DFT results

crystal; theory; remark; Ir-C bond length in the transition state (breaking bond) [Å]; rigid-slab imaginary frequency at the first-order saddle point, given as a positive number [1/cm]; q_Bader(ads) at the TS [e]; ΔE_ZPE‡ for the forward reaction [eV]
Ir(CO)* → Ir* + CO* on the Ir(211) surface; rev-vdW-DF2; -; 2.41; 192; -0.21; -0.03
elementary step Ir(C₂H₄)(CO)₃* → Ir(CO)₃* + C₂H₄* on IrAl(110) with mixed Al/Ir termination; rev-vdW-DF2; "the barrier may be too low, as DFT didn't follow the whole path; the barrier may be far too high, as the path may not begin at the reactant's lowest pose"; 2.81; 46; -0.89; -0.05
the reaction Ir(CH2CHCH)* → Ir* + CH2CHCH* on Si-terminated IrSi(011) (axes b < a < c); rev-vdW-DF2; the surface itself rearranges; 2.91; 115; -2.04; -0.05